Calculated properties

Al3Au4Cu2 in Imm2 by r2SCAN meta-GGA => volume per atom 15.1 Å^3/atom
LaGeSe4 in P21/m by r²SCAN+D4 => volume per atom 24.6 Å^3/atom